Calculations on scheelite ErVO₄ with r2SCAN yield an energy of formation of -3.3 eV per atom.
Calculations on chalcopyrite CuGaTe₂ in I4̄2d with HSE06 yield a volume of 28 Å³ per atom.
Calculations on BiMn₂O₆ in P3̄1m with r2SCAN yield a bulk modulus of 175 GPa.
With r2SCAN, we obtain for Sᵢ in Hf₈C₂O in C2/m a binding energy of one added S atom of 2.17 eV, a volume that one added S atom takes up of 11.9 Å³ and a change of the cell's net moment with one S atom added of 0.00 μB.
With r2SCAN+rVV10, we obtain for B20 OsSi a bulk modulus of 231 GPa.
With r2SCAN, we obtain for GdNiAl2 in Cmcm an elongation of the equilibrium shape of 1.01, a flatness of the equilibrium shape of 1.17, a share of the equilibrium shape on its main form of face of 23 %, a mean surface energy of the equilibrium shape of 1.517 J/m², a formation energy of a 5 nm particle of -0.421 eV per atom and a sphericity of the equilibrium shape of 0.96.
With G0W0@r2SCAN (with r2SCAN's spin-orbit coupling added), we obtain for BaTi2O5 in C2 a computed least direct gap by G0W0 with spin-orbit coupling of 4.66 eV and a computed excess of the least direct gap over the band gap by G0W0 with spin-orbit coupling of 0.56 eV.
With r2SCANh, we obtain for Ba3BiSbO8 in R3m (no spin) a computed least direct gap of 3.13 eV and a density of 6.19 g/cm³.
With r2SCAN, we obtain for Sc₂IrO₆ in P4₂/mnm an energy of formation of -2.4 eV per atom.
Calculations on NbCoAs in Pnma with PBEsol yield an energy of formation of -0.6 eV per atom.
Calculations on a (110) slab of NiBeP in F4̄3m (NM calculation) with r2SCAN (remark: perhaps lowered by a distortion) yield a surface energy of 1.4 J/m².
Calculations on a (110) slab of AgZn₂AlTe₄ in I4̄2m (against: ZnTe) with band alignment in G0W0 (on r2SCAN's bands) yield an ionisation energy by G0W0 of 6.20 eV, an electron affinity by G0W0 of 3.89 eV, a barrier for electrons from ZnTe by G0W0 of -0.34 eV, a barrier for holes from ZnTe by G0W0 of 0.01 eV and a limiting barrier from ZnTe by G0W0 of -0.34 eV.